Compound; Symmetry; Case; Theory; Barrier for electrons from GaAs by HSE06 [eV]; Barrier for holes from GaAs by HSE06 [eV]; Limiting barrier from GaAs by HSE06 [eV]
tetragonal Ag2ZnSnS4; I-42m, #121; (110) slab, against: GaAs; band alignment (HSE06, as a correction to r2SCAN+rVV10); -1.40; 1.30; -1.40
zircon-type YAsO4; -; (100) slab, atoms: as cut, against: GaAs; band alignment (HSE06, as a correction to r2SCAN); 1.26; 3.57; 1.26